Calculated properties

[ωB97X-D3(BJ)] gaseous MoO2HCl⁻, doublet, anion of: chlorohydridodioxomolybdenum: largest angle subtended at Mo by H and O = 106 °, angle O-Mo-O = 119 °